{"formula": "AcCuF6", "sg": "C2/m", "case": "at 10 GPa", "xc": "SevenNet-0 (machine-learned potential)", "volume [Å3/atom]": 11.9}
{"formula": "SrCdO2", "sg": "Pnma", "xc": "DFT-r2SCAN", "unit-cell edge length a [angstrom]": 5.973, "lattice constant b [angstrom]": 3.459, "c [angstrom]": 11.71, "density [g/cm³]": 6.372, "mean nearest-neighbour distance [angstrom]": 2.318}
{"formula": "Au3NbTe4", "sg": "P-43m", "case": "-1% isotropic strain within the (110) plane", "xc": "DFT-r2SCAN", "static relative permittivity": 10.8}
{"formula": "Ba3B2Ti3O12", "sg": "P-62m", "case": "-0.8% isotropic strain within the (0001) plane", "xc": "DFT-PBEsol", "strain energy per atom [meV atom⁻¹]": 1.455, "average in-plane stress (tensile positive) [GPa]": -2.349}